Computed values

* Ti3V2Zn (space group P4/mmm): DFT-r2SCAN intensity reflection coefficient at 450 nm 49 %, intensity reflection coefficient at 550 nm 48 %, intensity reflection coefficient at 633 nm 51 %, intensity reflection coefficient at 650 nm 52 %
* CaCuO8W2 (space group P-1): DFT-r2SCAN G 42.5 GPa, Young's modulus of elasticity 109 GPa, Poisson's coefficient ν 0.28, crystallographic density D_x 6.59 g cm⁻³, modulus of hydrostatic compression 67.9 GPa, universal elastic anisotropy index 3.0
* HLa2N5W2 (space group Amm2): DFT-r2SCAN enthalpy of formation -1.12 eV atom⁻¹
* Mg2SbSe (space group R-3m): DFT-r2SCAN avg. Bader charge (Mg) 1.63 e, avg. Bader charge (Sb) -1.53 e, avg. Bader charge (Se) -1.73 e
* Cd2K3O6Pt (space group C2/m): DFT-r2SCAN density of states at the Fermi energy including spin-orbit interaction 0.54 per eV per atom
* As3Na3Pd (space group C2/m): DFT-r2SCAN Pd 4d electron count per atom (filled states) 9.3, Pd 4d-band center vs. E_F (occupied states) -3.03 eV, As 4s electron count per atom (filled states) 1.7, As 4s-band center vs. E_F (occupied states) -10.97 eV, As 4p electron count per atom (filled states) 3.8, As 4p-band center vs. E_F (occupied states) -3.02 eV
* CaRhTi (space group P4/nmm): DFT-r2SCAN (remark: metallic, and in good metals electrons carry most of the heat) B/G 3.49, longitudinal sound velocity 4.15 km s⁻¹, S-wave velocity V_S 1.89 km s⁻¹, mean sound speed 2.13 km s⁻¹, Debye temperature (Θ_D) 226 K, minimum lattice thermal conductivity κ_min 0.56 W/(m·K)
* Co2MnS4 (space group Imma): DFT-r2SCAN G 47.2 GPa, Young's modulus of elasticity 120 GPa, Poisson's coefficient ν 0.27, crystallographic density D_x 4.47 g cm⁻³, modulus of hydrostatic compression 85.2 GPa, universal elastic anisotropy index 0.18
* Fe2InLa (space group Pmma): DFT-r2SCAN G 23.7 GPa, Young's modulus of elasticity 63.7 GPa, Poisson's coefficient ν 0.34, crystallographic density D_x 7.32 g cm⁻³, modulus of hydrostatic compression 65.9 GPa, universal elastic anisotropy index 9.6
* LiPb2IO6 (space group C2/m): r2SCAN shifted to the HSE06 gap refractive index n for 589 nm light polarised at 56° to the c axis 2.25, refractive index for 589 nm light polarised parallel to the b-axis 2.25, principal refractive index at 589 nm (20° from a) 2.26
* Ag3O4Ru (space group P-1): DFT-r2SCAN CBM effective mass 4.30 m_e
* Ga2Mg4Zn (space group R-3m): DFT-r2SCAN imaginary dielectric function ε_2 (interband only) at 3 eV 15, imaginary dielectric function ε_2 (interband only) at 5 eV 2.0